## UNiGa5 (space group P4/mmm)
r²SCAN results
remark: not the ground state; doubtful
highest spin moment of any atom: 2.070 μ_B

## cubic BaSrScFeO6 (space group F-43m), in the BaSrScTiO6 lattice
TASK results
highest spin moment of any atom: 2.930 μ_B

## rhombohedral LiCr2IO6 (space group R3)
r²SCAN results
highest spin moment of any atom: 2.767 μ_B

## monoclinic PbVO3 (space group P21/m), ferromagnetic order
PBEsol+SOC results
highest spin moment of any atom: 0.976 μ_B
maximum absolute local orbital moment: 0.020 μ_B

## trigonal TlNiScF6 (space group P312)
DD-RSH-CAM results
highest spin moment of any atom: 1.869 μ_B

## monoclinic SrMnCl4 (space group P2/m), 120° spin spiral
HSE results
highest spin moment of any atom: 4.589 μ_B
energy relative to the solution from a ferromagnetic initial guess: -0.400 meV per Mn atom

## tetragonal Ag2Cu2O3 (space group I41/amd)
mBEEF results
remark: doubtful
highest spin moment of any atom: 0.631 μ_B

## tetragonal Rb2VCl2Br4 (space group I4/mmm), magnetic configuration: parallel
HSE results
highest spin moment of any atom: 1.049 μ_B